First-principles data

[CCSD(T) with measured sublimation enthalpies and rev-vdW-DF2's formation energy of the solid] reaction Ti(CH3)2Cp2(g) + 4 SiH2I2(g) → TiSi(s) + SiI4(g) + 6 C2H4(g) + 2 SiI2(g): reaction enthalpy at 298 K = 3.84 eV
[ωB97M(2) with measured sublimation enthalpies and rev-vdW-DF2's formation energy of the solid] the reaction Co(CH2CHCH2)(CO)3(g) + Si2Cl6(g) + 2 H2(g) → CoSi2(s) + 3/2 C2H2(g) + 3 CO(g) + 6 HCl(g) (remark: the same calculation in ωB97M-V missed its lab check): reaction enthalpy at 298 K = 9.58 eV
[ωB97M(2) with measured sublimation enthalpies] reaction Ni(CH2CHCH2)Cp(g) + 88/5 O3(g) → Ni(s) + 8 CO2(g) + 17/5 H2(g) + 88/5 O2(g) + 8/5 H2O(g) (remark: the same calculation in ωB97M-V missed its lab check): reaction enthalpy at 298 K = -69.76 eV
[CCSD(T) with measured sublimation enthalpies and rev-vdW-DF2's formation energy of the solid] reaction Ni(Me-amd)2(g) + 2 SiH2I2(g) → NiSi(s) + 2 CH3NC(CH3)NCH2(g) + SiI4(g) + 3 H2(g), Me-amd: N,N'-dimethylacetamidinate: reaction enthalpy at 298 K = 0.58 eV